Simulation summary

optB88-vdW on rev-vdW-DF2 geometries gives an ordered monolayer of the thiol C12H23F3S (R-SH → RS* + ½ H2, R = 12,12,12-trifluorododecyl) on unmodified copper (111) (3.04 molecules per nm², 1 per cell) (remark: this kind of calculation missed its lab check; without the metal adatoms that real thiolates bind; such changes were mostly too negative; noisy by about 0.05 eV) a change in work function on coating of -0.20 eV.